{"formula": "AuCu3-type LaSn₃", "case": "(221) surface", "xc": "PBE", "surface energy [J/m^2]": 0.58}